According to r2SCAN + a Boltzmann size-effect model, V (Im-3m) ((001) top surface, current along [100], single crystal with fully diffuse surfaces) (remark: the mean free path is too short for Boltzmann transport to be reliable) has a thin-film resistivity at 295 K (5 nm thick) of 33.4 μΩ cm, a thin-film resistivity at 295 K (10 nm thick) of 31.3 μΩ cm and a thin-film resistivity at 295 K (20 nm thick) of 30.4 μΩ cm.

At the r2SCAN-D4//ωB97X-D3(BJ) level, the gas-phase dissociation SiH3(iPr) → SiH2(iPr) + H (remark: not checked against measurements) shows a bond dissociation energy at 0 K of 3.73 eV.

According to LAK on r2SCAN geometries, an O atom (bonded to 2 Ga and 1 Zn; 2.94 Å from the defect) at an O vacancy (charge +2; the missing O was bonded to 1 Ga and 2 Zn; nearest metals Zn at 2.0 Å, Ga at 2.0 Å, Zn at 2.5 Å, Zn at 3.2 Å and Ga at 3.2 Å) in amorphous Ga-Zn oxide (Ga:Zn = 1:5) (remark: such values missed their lab check; a learned potential made the glass) has a quadrupole coupling C_Q of ¹⁷O of 4.83 MHz.

At the RPBE on rescaled r2SCAN geometries level, cleavage fracture on a (111) plane decorated with Be_Cu substitutional defects in Cu (Fm3̄m) (4.52 Be atoms/nm² (1 per 4 primitive surface cells), charge-neutral supercell, cleaved between atomic layers 2.06 Å apart) (remark: the same calculation in r2SCAN missed its lab check) shows a change in the relaxed work of separation per Be atom (its segregation energy from the crystal to the new surface, negative if it embrittles) of 0.19 eV and a relative change in the relaxed work of separation (from the pure crystal's) of 5.8 %.

At the r2SCAN with HSE06 band edges level, a ruthenium interstitial defect in HfO₂ (Pca2₁) (optimal growth conditions for doping, Ru at 0 eV on a chemical-potential scale where the pure element is 0) (remark: a lower state may be missing; an unsure finite-size correction; not checked against measurements) shows a formation energy with Fermi level at valence band top (charge +5) of -4.09 eV and a formation energy with Fermi level at valence band top (charge +4) of -3.53 eV.

At the r2SCAN on r2SCAN+rVV10 geometries level, a slab model of the orthorhombic Pca21 ZrO₂ (010) surface (free-standing, 6 cation layers) (P ∥ c, 1 × (O → NH) per face, 27 Å² cell) (remark: not checked against measurements) shows a surface energy (mean of both faces, relative to the crystal and free NH3 and H2O at 0 K) of 2.6 J/m2, an energy relative to the bulk monoclinic (P21/c) phase and free NH3 and H2O at 0 K of 773.1 meV per cation, an energy of the crystal that it was cut from relative to the bulk monoclinic (P21/c) phase of 50.0 meV per cation and an energy change from the bare film (per O replaced by NH, taking up NH3 and giving off H2O, negative if favorable) of 1.222 eV.

At the r2SCAN + T-matrix and Boltzmann transport level, nickel at the aluminum position in w-AlN (neutral charge state, spin moment 3 μB, defect density 1×10²⁰ cm⁻³, within the RTA at 300 K) (remark: this method missed its lab check; leaves out scattering by the defect's spin or reorientation) shows a phonon frequency (below which 50% of the heat is carried) of 3.4 THz and a phonon mean free path (below which 50% of the heat is carried) of 540 nm.

According to DD-PBE0 on r2SCAN+rVV10 geometries, rutile-type TiO₂ with 1 Ta on the Ti sublattice and 1 N on the O sublattice per 8-formula-unit cell (lowest-energy config. found, stress = 0, SG Cm) (remark: not checked against measurements) has a calculated band gap of 2.9 eV.

At the r2SCAN-D4/SMD//B3LYP-D4 with 12 explicit outer waters level, the aqueous equilibrium [Ru(H2O)6]³⁺ + C3H6NO2⁻ ⇌ [Ru(C3H6NO2)(H2O)4]²⁺ + 2 H2O (ligand, in any protonation state: L-alaninate) (remark: the same calculation in ωB97M-V/SMD missed its lab check; the method's mean absolute error on like measurements is 1.9 log units) shows a log10 of the binding constant at 25 °C of 16.2.

According to DFT (PBEsol), Ca₂Pd₃Ge (R3̄m) (r2SCAN-relaxed structure) has a ballistic conductance per area (across the (0001) plane) of 0.495 ×10¹⁵ S/m², a ballistic conductance per area (across the (10-10) plane) of 0.315 ×10¹⁵ S/m², a ballistic conductance per area (across the (11-20) plane) of 0.317 ×10¹⁵ S/m² and a ballistic conductance per area (across the (10-11) plane) of 0.337 ×10¹⁵ S/m².

At the r2SCAN meta-GGA level, wurtzite-type GaN with boron substituted on 16.7% of the cation sites (0 GPa, one Ga₄₀B₈N₄₈ quasirandom supercell, spatially uniform +P to −P switching through P6_3/mmc) shows a spontaneous polarization (half the charge switched along c) of 141.3 μC/cm².

According to r2SCAN+rVV10, the reaction Si-Si + HF → Si-F + H-Si of one molecule with one Si-Si bond in a-SiOₓ (x = 1.5, Si₄₄O₆₆ model) (at one 2.37 Å bond picked for a low product, with the attacked Si bonded to 3 O and 1 Si, and the leaving Si to 2 O and 2 Si at angles of 99°, 109° and 117° to the bond) (remark: the glass is a bond-switching model) has a calculated gap of the cell at Γ (before the molecule comes) of 3.39 eV, a calculated gap of the cell at Γ (with the molecule beside it, before it reacts) of 3.34 eV, a calculated gap of the cell at Γ (at the transition state) of 3.36 eV and a calculated gap of the cell at Γ (in the product) of 3.38 eV.

According to r2SCAN+rVV10, antipolar orthorhombic (Pbca) ZrO2 with Sr on 6.25% of the cation sites and compensating vacancies on 3.12% of the O sites, with the dopants filling adjacent cation planes in turn, normal to the polar phase's b axis (relaxed lattice, Zr₃₀Sr₂O₆₂ simulation cell) (remark: not checked against measurements) has a shortest edge of the pseudocubic cell of 5.047 Å, a middle edge of the pseudocubic cell of 5.142 Å and a longest edge of the pseudocubic cell of 5.289 Å.

At the r2SCAN-D4//ωB97X-D3(BJ) level, the gas-phase dissociation InCl3(CO) → InCl3 + CO (remark: not checked against measurements) shows a bond dissociation energy at 0 K of 0.38 eV.

According to ωB97X-D3(BJ), gaseous RhBr(CO)3⁺ (doublet, cation of: bromotricarbonylrhodium) has a Rh-Br distance of 2.359 Å, a Rh-C distance (center to ligand) of 1.989 Å, a smallest Br-Rh-C angle of 86 degrees, a largest Br-Rh-C angle of 159 degrees, a smallest C-Rh-C angle of 94 degrees and a largest C-Rh-C angle of 171 degrees.

At the scalar-relativistic CCSD(T) level, an isolated C⁰–Rb⁰ atom pair (ΔE = E_pair − ΣE_atom, lowest electronic state identified) (remark: not checked against measurements) shows an interaction energy (0.4 Å apart) of 935.0 eV, an interaction energy (0.45 Å apart) of 677.8 eV, an interaction energy (0.5 Å apart) of 504.2 eV, an interaction energy (0.6 Å apart) of 298.6 eV, an interaction energy (0.7 Å apart) of 186.6 eV and an interaction energy (0.8 Å apart) of 117.2 eV.